DFT results

- beta-gallium oxide [C2/m], nitrogen–vacancy complex (N(O)–v(Ga)), 4 O around the Ga site (mean 1.84 Å) and 3 Ga around the O site (mean 1.87 Å), M = 0 μ_B for charge -2, 1 μ_B for charge -3: DD-r2SCAN (remark: one charge is never the lowest (negative U); the pair isn't bound at some charges) configuration coordinate displacement ΔQ for the -2/-3 transition 5.20 amu^½ Å, maximum ionic displacement between the -2 and -3 charge states 0.64 Å
- IGZO [P2/m], tungsten–zinc complex (W(In)–Zn(Ga)), cation-ordered structure, In site coordinated by 6 O, average distance 2.19 Å, total magnetic moment 0 μB for q = +2 and 1 μB for q = +1: HISS configuration coordinate displacement ΔQ for the +2/+1 transition 6.79 amu^½ Å, maximum ionic displacement between the +2 and +1 charge states 0.47 Å
- vacancy on the Ga site near the interface of SiO2 on both polar surfaces of GaN, d = 0.6 Å from interface 1 into GaN, (0001) Ga-face of GaN abutting SiO2, NN: 3 N + 1 O: HSE06 (remark: one site in one model; includes a wider rearrangement of the stack; this method missed its lab check; includes rebonding) configuration coordinate displacement ΔQ for the +1/-2 transition 29.4 amu^½ Å
- rhombohedral lanthanum aluminate, vanadium dopant on an aluminum site, total magnetic moment 1 μB for q = +1 and 2 μB for q = 0: HISS configuration coordinate displacement ΔQ for the +1/0 transition 1.88 amu^½ Å, maximum ionic displacement between the +1 and 0 charge states 0.12 Å
- rock-salt magnesium oxide, rhodium dopant on a magnesium site, total magnetic moment 1 μB for q = +2 and 0 μB for q = +1: DD-r2SCAN configuration coordinate displacement ΔQ for the +2/+1 transition 1.02 amu^½ Å, maximum ionic displacement between the +2 and +1 charge states 0.09 Å
- 4H-silicon carbide, phosphorus–vacancy complex (P(Si)–v(Si)), one Si(h) and one Si(k) site, total magnetic moment 2 μB in charge state +1 and 3 μB in charge state 0, metastable configuration for charge +1: HSE06 (remark: the same atoms are lower as another defect; may be a broken-symmetry spin state; the spin is unsure) configuration coordinate displacement ΔQ for the +1/0 transition 0.74 amu^½ Å, maximum ionic displacement between the +1 and 0 charge states 0.11 Å
- h-boron nitride [P63/mmc], antisite nitrogen on the boron sublattice, total magnetic moment 0 μB for q = 0 and 1 μB for q = -1: HSE06 (remark: the same atoms are lower as another defect) configuration coordinate displacement ΔQ for the 0/-1 transition 3.27 amu^½ Å, maximum ionic displacement between the 0 and -1 charge states 0.62 Å
- beta-silicon nitride, magnesium–silicon complex (Mg(Si)–Si(N)), N site type: 3 × Si at mean 1.74 Å, spin polarization 1 μB at q = +2 and 0 μB at q = +1, metastable minimum used for q = +1: r2SCAN (remark: it has rearranged away from the named sites) configuration coordinate displacement ΔQ for the +2/+1 transition 2.53 amu^½ Å, maximum ionic displacement between the +2 and +1 charge states 0.26 Å